{"compound": "Co1 Hf2 Mn3", "space_group": "R3̄m, rhombohedral", "method": "DFT-PBEsol", "magnetization M [μ_B/atom]": 0.25}
{"compound": "Ni1 O1", "space_group": "R3̄m, rhombohedral", "system": "under uniaxial strain of -0.75% in the [11̄00] direction", "method": "PBEsol+SOC", "magnetization M [μ_B/atom]": 0.00}